First-principles data

Ga substituting for Ru in amorphous Ru46W28N26, unweighted average over sites by PBEsol on r2SCAN geometries (remark: not checked against measurements; a learned potential made the glass; only 2 sites gave a value; sites were chosen for an easy hop of the host's atom) -> solute–vacancy binding energy for an adjacent Ru vacancy (positive = attraction) 0.36 eV
Sb substituting for Ru in amorphous Ru72B28, unweighted average over sites by r²SCAN (remark: not checked against measurements; a learned potential made the glass; some hops differ from the host atom's; sites were chosen for an easy hop of the host's atom) -> solute–vacancy binding energy for an adjacent Ru vacancy (positive = attraction) 0.53 eV